Calculated properties

trigonal MgHg2O3 (P-3m1, trigonal), on the lattice of MgCd2O3
functional: DFT (r2SCAN)
average DOS within approximately ±0.2 eV of the Fermi level: 0.175 states/eV per atom

rhombohedral Zr3TaC2N2 (R-3m, rhombohedral), -1.5% biaxial strain in the (0001) plane
functional: hybrid DFT (HSE06)
average DOS within approximately ±0.2 eV of the Fermi level: 0.248 states/eV per atom
elastic strain energy: 9.139 meV per atom
average in-plane normal stress (+ tensile, − compressive): -8.388 GPa

monoclinic HfTaWMo (Pm, monoclinic), on the lattice of TiTaWMo
functional: DFT (LDA)
average DOS within approximately ±0.2 eV of the Fermi level: 0.901 states/eV per atom
Fermi velocity averaged over the Fermi surface: 4.817 10⁵ m/s

orthorhombic ordered Zr0.5Ti0.5N (Pmmn, orthorhombic)
functional: DFT-PBEsol
average DOS within approximately ±0.2 eV of the Fermi level: 0.374 states/eV per atom

trigonal Hf5ZrO3 (P31m, trigonal)
functional: hybrid DFT (HSE06)
average DOS within approximately ±0.2 eV of the Fermi level: 0.197 states/eV per atom
G_VRH: 115.6 GPa
E_VRH: 287.2 GPa
elastic constant C11: 341.6 GPa
elastic constant C12: 107.8 GPa
elastic constant C13: 111.8 GPa

hexagonal Pt3B (P6_322, hexagonal)
functional: LDA (VWN)
average DOS within approximately ±0.2 eV of the Fermi level: 0.369 states/eV per atom

trigonal Pd2Ga3 (P-3m1, trigonal)
functional: DFT-PBEsol
average DOS within approximately ±0.2 eV of the Fermi level: 0.283 states/eV per atom
G_VRH: 43.87 GPa
E_VRH: 117.5 GPa
elastic constant C11: 177.2 GPa
elastic constant C12: 88.39 GPa
elastic constant C13: 88.49 GPa

BaMgPd2In2 (P-3m1)
functional: rSCAN
average DOS within approximately ±0.2 eV of the Fermi level: 0.533 states/eV per atom

BaAl2Sn3 (P6/mmm)
functional: hybrid DFT (HSE06)
remark: doubtful: the k-mesh, or the interpolation on it, may be too coarse
average DOS within approximately ±0.2 eV of the Fermi level: 0.430 states/eV per atom

HfSi4C5 (Cm)
functional: DFT (r2SCAN)
average DOS within approximately ±0.2 eV of the Fermi level: 0.245 states/eV per atom

rhombohedral MgCu3S2Te2 (R3m, rhombohedral)
functional: DFT (r2SCAN)
average DOS within approximately ±0.2 eV of the Fermi level: 0.552 states/eV per atom

tetragonal Zr3NbZn2 (P4/mmm, tetragonal)
functional: AM05
average DOS within approximately ±0.2 eV of the Fermi level: 0.881 states/eV per atom

tetragonal TaMoN (P4/nmm, tetragonal)
functional: DFT (r2SCAN)
average DOS within approximately ±0.2 eV of the Fermi level: 0.253 states/eV per atom
unscreened plasma energy averaged over polarisation directions: 5.507 eV
ω_p (basal plane): 6.590 eV
intraband plasma frequency ω_p (E ∥ c): 2.031 eV
ρ_0λ averaged over transport directions: 13.34 10⁻¹⁶ Ω m²
ρ_0λ within the basal plane: 9.390 10⁻¹⁶ Ω m²

tetragonal BaTeSe2 (P4mm, tetragonal), -1% biaxial strain in the (001) plane
functional: DFT (r2SCAN)
remark: doubtful: the k-points may have missed a band edge, or a crossing of bands
average DOS within approximately ±0.2 eV of the Fermi level: 0.008 states/eV per atom

MgRuTe (F-43m)
functional: v2-sregTM
average DOS within approximately ±0.2 eV of the Fermi level: 0.976 states/eV per atom
Fermi velocity averaged over the Fermi surface: 4.272 10⁵ m/s

trigonal Cr2SiMoC4 (P3m1, trigonal), on the lattice of Ti2SiMoC4
functional: LAK
average DOS within approximately ±0.2 eV of the Fermi level: 0.298 states/eV per atom
spin polarisation in the vicinity of the Fermi level: 8.79 %
largest single-site spin moment (m_max): 2.617 μ_B